DFT results

Task: estimate the r2SCAN+rVV10 result for Hf/1T-ZrS2 monolayer with one upper-face S monovacancy (one Hf atom, no substrate) (adatom site after deposition from below) (remark: this method missed its lab check).
Answer: vertical displacement from the sheet midplane, upward positive -2.17 Å

Q: What does r2SCAN+rVV10 give for Zn/1T-ZrS2 monolayer with one upper-face S monovacancy (one Zn atom, no substrate) (relaxed adsorption geometry, approach from above) (remark: this method missed its lab check)?
A: The vertical displacement from the sheet midplane, upward positive is 1.79 Å.

Task: estimate the r2SCAN+rVV10 result for one Li atom on free-standing monolayer 1T-PtSe2 with one Se vacancy in the upper face (where it lands from above) (remark: this method missed its lab check).
Answer: vertical displacement from the sheet midplane, upward positive 1.79 Å

Task: estimate the r2SCAN+rVV10 result for Mn adatom on a free-standing 1H-MoSe2 monolayer containing a single top-layer Se vacancy (TS for passing through the sheet).
Answer: vertical displacement from the sheet midplane, upward positive -0.31 Å, Bader partial charge of manganese 0.54 e, Mn magnetic moment (Hirshfeld) 2.13 μ_B, net magnetic moment (spin) 1 μ_B, shortest manganese–molybdenum distance 2.32 Å and shortest manganese–selenium distance 2.38 Å

Q: What does r2SCAN+rVV10 give for individual Ir atom on a free-standing 1H-MoTe2 monolayer in which O occupies one Te site of the upper Te plane (TS for passing through the sheet)?
A: The vertical displacement from the sheet midplane, upward positive is -2.42 Å, the Bader partial charge of iridium is -0.60 e, the Ir magnetic moment (Hirshfeld) is 0.41 μ_B, the net magnetic moment (spin) is 1 μ_B, the shortest iridium–tellurium distance is 2.46 Å and the shortest iridium–molybdenum distance is 2.51 Å.

Task: estimate the r2SCAN+rVV10 result for single Nb atom on freestanding monolayer 1H-WSe2 with a V_W defect (relaxed adsorption geometry, approach from above) (remark: this method missed its lab check).
Answer: vertical displacement from the sheet midplane, upward positive 2.46 Å

Task: estimate the r2SCAN+rVV10 result for Fe adatom on a free-standing 1H-MoSe2 monolayer containing a single top-layer Se vacancy (adatom site after deposition from below) (remark: this method missed its lab check).
Answer: vertical displacement from the sheet midplane, upward positive -2.68 Å

Q: What does r2SCAN+rVV10 give for one platinum atom on an unsupported hexagonal BN monolayer with a 21.8° tilt boundary of five- and seven-membered rings, with B-B bonds (relaxed adsorption geometry, approach from above) (remark: this method missed its lab check)?
A: The vertical displacement from the sheet midplane, upward positive is 2.10 Å.

Q: What does r2SCAN+rVV10 give for individual Y atom on a free-standing 1H-MoS2 monolayer in which O occupies one S site of the upper S plane (adatom site after deposition from below) (remark: this method missed its lab check)?
A: The vertical displacement from the sheet midplane, upward positive is -2.98 Å.

Task: estimate the rev-vdW-DF2 result for Sb adatom on a free-standing 1H-TaS2 monolayer containing a single top-layer S vacancy (adatom site after deposition from below) (remark: the same calculation in r2SCAN+rVV10 missed its lab check).
Answer: vertical displacement from the sheet midplane, upward positive -3.06 Å

Task: estimate the r2SCAN+rVV10 result for one Na atom on free-standing monolayer h-BN with a 21.8° tilt boundary of pentagons and heptagons, with B-B bonds (where it lands from below) (remark: this method missed its lab check).
Answer: vertical displacement from the sheet midplane, upward positive -3.63 Å

Task: estimate the r2SCAN+rVV10 result for one Ni atom on free-standing monolayer 1H-MoSe2 with a vacancy of one Mo and three of its Se neighbours (cut from the upper face) (where it lands from above) (remark: this method missed its lab check).
Answer: vertical displacement from the sheet midplane, upward positive -0.02 Å

Q: What does r2SCAN+rVV10 give for single Cr atom on free-standing monolayer 1H-MoS2 with a V_MoS3 vacancy complex (one Mo and three neighbouring S, cut from the upper face) (TS for passing through the sheet)?
A: The vertical displacement from the sheet midplane, upward positive is -0.19 Å, the Bader partial charge of chromium is 0.97 e, the Cr magnetic moment (Hirshfeld) is 2.83 μ_B, the net magnetic moment (spin) is 2 μ_B, the shortest chromium–sulfur distance is 2.25 Å and the shortest chromium–molybdenum distance is 2.95 Å.

Q: What does r2SCAN+rVV10 give for Mn/1T-HfSe2 monolayer with one upper-face Se monovacancy (one Mn atom, no substrate) (TS for passing through the sheet)?
A: The vertical displacement from the sheet midplane, upward positive is 0.37 Å, the Bader partial charge of manganese is 0.28 e, the shortest manganese–hafnium distance is 2.64 Å, the shortest manganese–selenium distance is 2.68 Å and the E_def(sheet) is 0.27 eV.

Q: What does r2SCAN+rVV10 give for K adatom on a free-standing InSe monolayer containing a single top-layer Se vacancy (TS for passing through the sheet)?
A: The vertical displacement from the sheet midplane, upward positive is -1.85 Å, the Bader partial charge of potassium is 0.75 e, the K magnetic moment (Hirshfeld) is 0.02 μ_B, the net magnetic moment (spin) is 1 μ_B, the shortest potassium–selenium distance is 2.87 Å and the shortest potassium–indium distance is 2.98 Å.

Q: What does r2SCAN+rVV10 give for single In atom on free-standing monolayer 1H-MoS2 with a V_MoS3 vacancy complex (one Mo and three neighbouring S, cut from the upper face) (adatom site after deposition from below) (remark: this method missed its lab check)?
A: The vertical displacement from the sheet midplane, upward positive is -2.97 Å.